Simulation summary

| formula | symmetry | system | lab value | functional | remark | result |
|---|---|---|---|---|---|---|
| tetragonal ordered In0.25Ga0.25Al0.5N | #82 | +3% biaxial strain in (001), no Poisson relaxation | - | HSE06 | - | calculated minimum direct band gap 2.881 eV |
| monoclinic BaAl2O4 | #5 | -3.6% axial strain in the [001] direction | unstrained BaAl2O4 (P63): band gap = 5.8 eV (approximate) | HSE06 | - | calculated minimum direct band gap 6.123 eV |
| 3C-SiC | - | shear strain of +2.25% between the [110] and [001] directions | unstrained SiC (cubic, F-43m): smallest direct gap = 6.0 eV (300 K) | DD-RSH-CAM | - | calculated minimum direct band gap 5.833 eV |
| tetragonal Ba2GaO3Cl | #129 | - | - | HSE06 | - | calculated minimum direct band gap 3.741 eV |
| rhombohedral Rb2AuBr | #160 | - | - | mTASK | - | calculated minimum direct band gap 5.422 eV |
| AgGaSTe | I212121 | - | - | HISS | - | calculated minimum direct band gap 2.045 eV; hole effective mass mh* harmonically averaged over directions 0.323 m₀ |
| hexagonal ScSeH | #187 | - | - | PBE0 | - | calculated minimum direct band gap 2.162 eV; Voigt–Reuss–Hill shear modulus 78.36 GPa; Young's modulus E in the Hill approximation 186.8 GPa; elastic stiffness c11 203.2 GPa; elastic stiffness c12 58.27 GPa; elastic stiffness c13 41.59 GPa |
| rhombohedral NaInS2 | #160 | using the NaScS2 cell parameters | - | HSE06 | - | calculated minimum direct band gap 3.150 eV |
| monoclinic Ba2MgAl2As4 | #12 | - | - | HSE06 | - | calculated minimum direct band gap 1.195 eV |
| rhombohedral Cs2AuBr | #160 | - | - | HSE06 | - | calculated minimum direct band gap 3.668 eV |
| B3 BeS | - | +2% isotropic strain within the (111) plane | - | HSE06 | - | calculated minimum direct band gap 6.464 eV |
| SrAl2S4 | I422 | +0.8% biaxial strain in the (110) plane | - | DSH | - | calculated minimum direct band gap 5.920 eV |
| cubic NbPtGa | #216 | +2% strain along the [001] axis, no transverse cell relaxation | - | MS-PBEl | - | calculated minimum direct band gap 0.575 eV |
| monoclinic Sc4N2O3 | #12 | - | - | r²SCAN | - | calculated minimum direct band gap 2.406 eV |
| monoclinic Y2Ge2O7 | #12 | +2% isotropic strain within the (001) plane | - | evGW0@r2SCAN | - | calculated minimum direct band gap 6.619 eV |
| tetragonal KO4Cl | #121 | - | KO4Cl (Pnma): band gap = 6.0 eV (approximate value) | LDA | - | calculated minimum direct band gap 6.097 eV |
| rhombohedral CuSiSbS | #160 | - | - | HISS | - | calculated minimum direct band gap 1.996 eV |
| cubic TaPtTl | #216 | - | - | HLE17 | - | calculated minimum direct band gap 0.408 eV |
| tetragonal Rb2MgH4 | #139 | using the Cs2MgH4 cell parameters | - | DD-RSH-CAM | - | calculated minimum direct band gap 5.872 eV |
| Ra2LaAsO6 | Fm-3m | - | - | HSE06 | - | calculated minimum direct band gap 5.431 eV |
| CsLiMgO2 | C2/m | - | - | r²SCAN | - | calculated minimum direct band gap 4.381 eV |
| trigonal Ba3OS2 | #164 | - | - | SCAN | - | calculated minimum direct band gap 2.483 eV |
| tetragonal KAuTe2 | #127 | - | - | M08-SO | - | calculated minimum direct band gap 3.398 eV |
| hexagonal MgCN2 | #194 | shear strain of +0.75% between the [1-100] and [11-20] directions | - | HSE06 | - | calculated minimum direct band gap 5.343 eV |
| monoclinic ordered In0.25Al0.75N | #6 | -1% isotropic strain within the (010) plane | - | DD-RSH-CAM | - | calculated minimum direct band gap 4.046 eV |
| hexagonal NaSrAt3 | #194 | P = 3 GPa | - | r²SCAN | - | calculated minimum direct band gap 2.067 eV |
| BaCaBeSb2 | Cmc21 | at 1.5 GPa | - | r2SCANh+SOC | - | calculated minimum direct band gap 0.866 eV |
| cubic Ba2AuAs | #225 | - | - | MS2 | - | calculated minimum direct band gap 0.878 eV |
| Ge6SSeTe4 | P3m1 | -3% biaxial strain in the (0001) plane, other dimensions held | - | rMS-RPBEl | doubtful: the gap is so narrow that the bands may be crossed or inverted | calculated minimum direct band gap 0.482 eV |
| tetragonal KCaSb | #129 | - | - | r²SCAN | - | calculated minimum direct band gap 2.117 eV |
| cubic HfFeCoGa | #216 | - | - | HSE06 | - | calculated minimum direct band gap 0.927 eV; Voigt–Reuss–Hill shear modulus 137.8 GPa; Young's modulus E in the Hill approximation 335.5 GPa; elastic stiffness c11 361.6 GPa; elastic stiffness c12 116.2 GPa; elastic stiffness c44 148.9 GPa |
| tetragonal K3InBr4 | #139 | +3.6% biaxial strain in (001), no Poisson relaxation | - | evGW@r2SCAN | - | calculated minimum direct band gap 5.168 eV |